Simulation summary

LC-ωPBE-D3(BJ)/SMD//B3LYP-D4 predicts that rupture of the Si-N bond of Si(NHSiH3)F2-NHSiH3 (cluster model of silicon nitride) in aqueous solution by the anion HO2⁻ with its O-O bond kept (3 additional explicit H₂O, etchant at 1 mol L⁻¹, associative reaction path) (remark: this method missed its lab check; ωB97M-V's Si-N barriers are far below those from measured etch rates) has an activation free energy at 25 °C (largest rise from the reactants or any earlier minimum) of 51.0 kJ/mol and a common logarithm of the transition-state theory (TST) rate per bond per second in 1 molar etchant at 25 °C of 3.9.
LC-ωPBE-D3(BJ)/SMD//B3LYP-D4 predicts that the aqueous cleavage of the Sn-O bond of Sn(OH)3-OIn(OH)2(H2O) (a cluster model of an oxide of In, Ga, Zn or Sn, such as IGZO or ITO) by acid hydrolysis with H3O⁺ (3 further explicit waters, etchant at 1 mol/L, hydrolysis) (remark: this method missed its lab check; the metal has fewer neighbors than in many solids, so may react far more easily than its film; the metal may hold too few waters; ωB97M-V's barriers on metals are below measured ones; forms with a further bridge, which can be much lower, were left out) has an activation free energy at 25 °C (largest rise from the reactants or any earlier minimum) of 54.6 kJ/mol and a common logarithm of the transition-state theory (TST) rate per bond per second in 1 molar etchant at 25 °C of 3.2.
r2SCAN-D4/SMD//B3LYP-D4 predicts that the aqueous cleavage of the Ge-N bond of GeF3-NH2 (a cluster model of the oxidised surface of a nitride of Ge) by H2O2 (keeping its O-O bond) (3 further explicit waters, etchant at 1 mol/L, an alternative to the lowest path found, associative path) (remark: this method missed its lab check; rough, as a constrained structure stands in for a saddle; a structure keeps a stray imaginary mode) has an activation free energy at 25 °C (largest rise from the reactants or any earlier minimum) of 77.5 kJ/mol.
DLPNO-CCSD(T)/CBS//B3LYP-D4 plus ωB97M-V/SMD solvation gives the aqueous cleavage of the Si-B bond of SiF3-BH3⁻ (a cluster model of boron-doped silicon) by F⁻ (3 additional explicit H₂O, etchant at 1 mol L⁻¹, associative reaction path) (remark: this method missed its lab check; continuum solvation is poor at so high a charge) an activation free energy at 25 °C (largest rise from the reactants or any earlier minimum) of 147.3 kJ/mol and a common logarithm of the transition-state theory (TST) rate per bond per second in 1 molar etchant at 25 °C of -13.0.
r2SCAN-D4/SMD//B3LYP-D4 predicts that hydrolytic Hf–N bond scission by H2O in aqueous solution (oxidised hafnium nitride surface modelled as a Hf(OH)3-NHHf(OH)3 cluster) (hydrolysis pathway, in pure water, 3 extra water molecules treated explicitly) (remark: this method missed its lab check; the metal has fewer neighbors than in many solids, so may react far more easily than its film; the metal may hold too few waters; ωB97M-V's barriers on metals are below measured ones; forms with a further bridge, which can be much lower, were left out) has an activation free energy at 25 °C (largest rise from the reactants or any earlier minimum) of 61.0 kJ/mol and a log10 k (Eyring, per bond, k in s⁻¹, 25 °C, pure water) of 2.1.
ωB97M-V/C-PCM//B3LYP-D4 predicts that the aqueous cleavage of the Si-O bond of Si(NH2)(OH)2-OSiH3 (a cluster model of silicon oxynitride) by HF with H3PO4 (3 further explicit waters, etchant at 1 mol/L, its parts already together, associative path) (remark: this method missed its lab check; probably overstates the barrier, as another protonated group would leave first) has an activation free energy at 25 °C (largest rise from the reactants or any earlier minimum, on or off the pathway) of 66.4 kJ/mol and a lg(k/s⁻¹) per bond from Eyring theory at 25 °C and c(preassociated etchant) = 1 mol/L of 1.2.
LC-ωPBE-D3(BJ)/SMD//B3LYP-D4 predicts that the aqueous cleavage of the Si-Ge bond of Si(GeH3)(OH)2-GeH3 (a cluster model of SiGe) by water (no further explicit waters, etchant at 1 mol/L, direct path with no adduct) (remark: this method missed its lab check; ωB97M-V's barriers for Ge and SiGe are far above those from measured etch rates) has an activation free energy at 25 °C (largest rise from the reactants or any earlier minimum) of 143.0 kJ/mol and a log10 k (Eyring, per bond, k in s⁻¹, 25 °C, pure water) of -12.3.
DLPNO-CCSD(T)/CBS//B3LYP-D4 plus ωB97M-V/SMD solvation predicts that Si–C bond cleavage in the low-k organosilicate cluster model Si(OH)2F–CH3 by two HF molecules in aqueous solution (associative mechanism, 3 additional explicit waters, preformed etchant complex at 1 mol/L) (remark: this method missed its lab check; B3LYP-D4 and ωB97M-V disagree, so the saddle may be misplaced) has an activation free energy at 25 °C (largest rise from the reactants or any earlier minimum) of 144.9 kJ/mol and a lg(k/s⁻¹) per bond from Eyring theory at 25 °C and c(preassociated etchant) = 1 mol/L of -12.6.
ωB97M-V/C-PCM//B3LYP-D4 gives the aqueous cleavage of the Si-O bond of Si(OH)3-OAl(OH)3⁻ (a cluster model of a silicate of Al) by F⁻ (3 additional explicit H₂O, etchant at 1 mol L⁻¹, associative reaction path) (remark: this method missed its lab check; continuum solvation is poor at so high a charge; the metal has fewer neighbors than in many solids, so may react far more easily than its film; the metal may hold too few waters; forms with a further bridge, which can be much lower, were left out) an activation free energy at 25 °C (largest rise from the reactants or any earlier minimum) of 89.3 kJ/mol and a common logarithm of the transition-state theory (TST) rate per bond per second in 1 molar etchant at 25 °C of -2.9.
PBE0-D3(BJ)/SMD//B3LYP-D4 predicts that hydrolytic Si–N scission by the acid H3O⁺(aq) in a SiF3-NHSi(OH)3 cluster representing silicon nitride (3 additional explicit H₂O, etchant at 1 mol L⁻¹, associative reaction path) (remark: this method missed its lab check; ωB97M-V's Si-N barriers are far below those from measured etch rates) has an activation free energy at 25 °C (largest rise from the reactants or any earlier minimum) of 53.5 kJ/mol and a common logarithm of the transition-state theory (TST) rate per bond per second in 1 molar etchant at 25 °C of 3.4.
LC-ωPBE-D3(BJ)/SMD//B3LYP-D4 predicts that the aqueous cleavage of the Si-As bond of SiH2(OH)-AsH2 (a cluster model of arsenic-doped silicon) by HF2⁻ with NH4⁺ (3 further explicit waters, etchant at 1 mol/L, its parts already together, an alternative to the lowest path found, associative path) (remark: this method missed its lab check) has an activation free energy at 25 °C (largest rise from the reactants or any earlier minimum) of 61.8 kJ/mol.
ωB97M-V/C-PCM//B3LYP-D4 gives breaking of the silicon-oxygen (Si-O) bond of Si(CH2OH)(OH)2-OSiH3, a cluster model of a low-k film or a silane monolayer, by H3PO4 in water (extra explicit waters: 3, etchant: 1 M, mechanism: associative, path: alternative to the lowest found) (remark: this method missed its lab check) an activation free energy at 25 °C (largest rise from the reactants or any earlier minimum) of 82.5 kJ/mol.
r2SCAN-D4/SMD//B3LYP-D4 predicts that OH⁻-mediated Al–As bond scission in the AlAs model cluster AlCl2(H2O)-AsH2 in water (3 additional explicit water molecules, 1 M etchant, hydrolysis) (remark: this method missed its lab check; the metal has fewer neighbors than in many solids, so may react far more easily than its film; the metal may hold too few waters; ωB97M-V's barriers on metals are below measured ones) has an activation free energy at 25 °C (largest rise from the reactants or any earlier minimum) of 34.8 kJ/mol and a common logarithm of the transition-state theory (TST) rate per bond per second in 1 molar etchant at 25 °C of 6.7.
r2SCAN-D4/SMD//B3LYP-D4 predicts that the wet-etch reaction in which liquid water breaks the Si-Si bond of silicon modeled as a SiH2(SiH3)-SiH3 cluster (6 additional explicit water molecules, pure water, direct pathway without an adduct) (remark: this method missed its lab check) has an activation free energy at 25 °C (largest rise from the reactants or any earlier minimum) of 115.3 kJ/mol and a log10 k (Eyring, per bond, k in s⁻¹, 25 °C, pure water) of -7.4.
ωB97M-V/SMD//B3LYP-D4 gives HF2⁻-mediated Si–Ge bond scission in the SiGe model cluster Si(GeH3)(OH)2-GeH3 in water (1 explicit waters beyond the reactants, c(etchant) = 1 mol/L, associative) (remark: this method missed its lab check; with so few waters the barrier may be far off; ωB97M-V's barriers for Ge and SiGe are far above those from measured etch rates) an activation free energy at 25 °C (largest rise from the reactants or any earlier minimum) of 45.2 kJ/mol, a common logarithm of the transition-state theory (TST) rate per bond per second in 1 molar etchant at 25 °C of 4.9 and a per-bond log_10(k_TST/L mol⁻¹ s⁻¹) at 25 °C in the dilute limit of 4.9.
r2SCAN-D4/SMD//B3LYP-D4 gives the aqueous cleavage of the Si-H bond of SiH(NH2)2-H (a cluster model of hydrogen-rich nitride or polysilazane) by water (+3 explicit H2O, pure H2O, associative, not the lowest path found) (remark: this method missed its lab check) an activation free energy at 25 °C (largest rise from the reactants or any earlier minimum) of 66.7 kJ/mol.
r2SCAN-D4/SMD//B3LYP-D4 predicts that the aqueous cleavage of the Si-N bond of SiF3-NHSiH3 (a cluster model of silicon nitride) by HF (4 further explicit waters, etchant at 1 mol/L, associative path) (remark: this method missed its lab check; ωB97M-V's Si-N barriers are far below those from measured etch rates) has an activation free energy at 25 °C (largest rise from the reactants or any earlier minimum) of 41.3 kJ/mol and a common logarithm of the transition-state theory (TST) rate per bond per second in 1 molar etchant at 25 °C of 5.6.
ωB97M-V/C-PCM//B3LYP-D4 gives the aqueous cleavage of the Si-C bond of SiF3-CH2NH2 (a cluster model of a low-k film, as made or after a plasma) by water (associative route in pure H₂O, 3 explicit waters in addition to the reactants) (remark: this method missed its lab check) an activation free energy at 25 °C (largest rise from the reactants or any earlier minimum) of 133.1 kJ/mol and a log10 k (Eyring, per bond, k in s⁻¹, 25 °C, pure water) of -10.5.
ωB97M-V/SMD//B3LYP-D4 gives the aqueous oxidation of the Ge-Ge bond of GeH3-GeH3 (a cluster model of germanium) by H2O2 with HCl (concerted oxidation pathway, 3 extra explicit waters, 1 mol L⁻¹ pre-associated etchant) (remark: this method missed its lab check; probably too high, as this functional overestimates saddles with a long O-O bond; ωB97M-V's barriers for Ge and SiGe are far above those from measured etch rates) an activation free energy at 25 °C (largest rise from the reactants or any earlier minimum) of 152.8 kJ/mol and a lg(k/s⁻¹) per bond from Eyring theory at 25 °C and c(preassociated etchant) = 1 mol/L of -14.0.
ωB97M-V/SMD//B3LYP-D4 predicts that the aqueous cleavage of the Si-N bond of Si(NHSiH3)(OH)2-NHSiH3 (a cluster model of silicon nitride) by H2PO4⁻ (3 further explicit waters, etchant at 1 mol/L, associative path) (remark: this method missed its lab check; ωB97M-V's Si-N barriers are far below those from measured etch rates) has an activation free energy at 25 °C (largest rise from the reactants or any earlier minimum) of 55.9 kJ/mol, a common logarithm of the transition-state theory (TST) rate per bond per second in 1 molar etchant at 25 °C of 3.0 and a per-bond log_10(k_TST/L mol⁻¹ s⁻¹) at 25 °C in the dilute limit of 3.0.
r2SCAN-D4/SMD//B3LYP-D4 gives the wet-etch step in which HF in water breaks the Al-O bond of the Al2O3 cluster model AlCl2(H2O)-OAl(OH)2(H2O) (3 added explicit waters, c(etchant) = 1 mol/L, via initial addition of the new group to the metal) (remark: this method missed its lab check; the metal has fewer neighbors than in many solids, so may react far more easily than its film; the metal may hold too few waters; ωB97M-V's barriers on metals are below measured ones; forms with a further bridge, which can be much lower, were left out) an activation free energy at 25 °C (largest rise from the reactants or any earlier minimum) of 38.9 kJ/mol and a common logarithm of the transition-state theory (TST) rate per bond per second in 1 molar etchant at 25 °C of 6.0.
ωB97M-V/SMD//B3LYP-D4 predicts that the Ti-O bond-breaking step in the wet etch of Ti(OH)3-OSi(OH)3 (cluster model of Ti silicate) by aqueous HF with H3O⁺ (microsolvated by 3 additional H2O, c(preassociated etchant) = 1 mol/L, entering ligand first adds to the metal center) (remark: this method missed its lab check; the metal has fewer neighbors than in many solids, so may react far more easily than its film; the metal may hold too few waters; ωB97M-V's barriers on metals are below measured ones; forms with a further bridge, which can be much lower, were left out) has an activation free energy at 25 °C (largest rise from the reactants or any earlier minimum) of 38.1 kJ/mol and a lg(k/s⁻¹) per bond from Eyring theory at 25 °C and c(preassociated etchant) = 1 mol/L of 6.1.
PBE0-D3(BJ)/SMD//B3LYP-D4 predicts that aqueous-phase Si–Br bond breaking induced by the HF2⁻ ion in SiH2(SiH3)–Br (model cluster for halogen-etched silicon) (3 additional explicit H₂O, etchant at 1 mol L⁻¹, associative reaction path) (remark: this method missed its lab check; rough, as its top isn't a saddle) has an activation free energy at 25 °C (largest rise from the reactants or any earlier minimum) of 30.6 kJ/mol and a common logarithm of the transition-state theory (TST) rate per bond per second in 1 molar etchant at 25 °C of 7.4.
ωB97M-V/SMD//B3LYP-D4 gives the aqueous cleavage of the Si-Si bond of SiH(SiH3)2-SiH3 (a cluster model of silicon) by water (6 further explicit waters, in pure water, an alternative to the lowest path found, associative path) (remark: this method missed its lab check) an activation free energy at 25 °C (largest rise from the reactants or any earlier minimum) of 140.3 kJ/mol.